DFT results

[DFT-r2SCAN] Cu2Sb-type manganese aluminum germanide(111) slab: work function = 4.45 eV
[DFT-r2SCAN] YRu2O6 (space group P-31m), (10-11) surface: work function = 5.44 eV
[DFT-r2SCAN] hexagonal Fe3InSi2(21-30) slab (space group P6/mmm): work function = 4.17 eV
[r2SCAN+rVV10] rhombohedral Li3YIn4(01-18) slab (space group R-3m): work function = 3.65 eV
[DFT-r2SCAN] Ti8C2N3 (space group C2/m), (001) surface: work function = 4.76 eV
[DFT-r2SCAN] orthorhombic TaCoP(012) slab (space group Pnma): work function = 4.30 eV
[DFT-r2SCAN] orthorhombic ScFe4Si2(100) slab (space group Pnnm): work function = 3.74 eV
[DFT-r2SCAN] rhombohedral Pt2Cu3(01-15) slab (space group R-3m): work function = 5.23 eV
[DFT-r2SCAN] orthorhombic LaPtSi2(101) slab (space group Cmcm): work function = 3.94 eV
[DFT-r2SCAN] monoclinic Pd2InAs(111) slab (space group P2_1/c): work function = 4.65 eV
[DFT-r2SCAN] SmRh (space group Pm-3m), (111) surface: work function = 3.14 eV
[DFT-r2SCAN] orthorhombic Ho2Pt2Cd3(111) slab (space group Cmmm): work function = 3.82 eV
[DFT-r2SCAN] HfZr2Si2 (space group P4/mbm), (100) surface: work function = 3.69 eV
[DFT-r2SCAN] tetragonal Fe3Co7(105) slab (space group P4/mmm): work function = 4.88 eV
[DFT-r2SCAN] monoclinic Pt5Ge(010) slab (space group C2/m): work function = 5.47 eV
[DFT-r2SCAN] tetragonal Sr3Hg2(210) slab (space group P4/mbm): work function = 2.60 eV
[DFT-r2SCAN] Co4Zn (space group I4/m), (121) surface: work function = 4.86 eV
[DFT-r2SCAN] tetragonal Ta4MoC4(310) slab (space group I4/m): work function = 3.69 eV
[DFT-r2SCAN] MoNiB2 (space group Pnma), (210) surface, no spin: work function = 5.06 eV
[DFT-r2SCAN] orthorhombic GdIr(110) slab (space group Cmcm): work function = 2.42 eV
[DFT-r2SCAN] tetragonal Mg5Ag3(001) slab (space group I4/mcm): work function = 3.68 eV
[DFT-r2SCAN] monoclinic Nd2C2S(31-1) slab (space group C2/c): work function = 2.39 eV
[DFT-r2SCAN] tetragonal BaLa2O2(105) slab (space group I4/mmm): work function = 2.46 eV
[DFT-r2SCAN] rhombohedral Zr2NiAl3(01-15) slab (space group R-3m): work function = 3.93 eV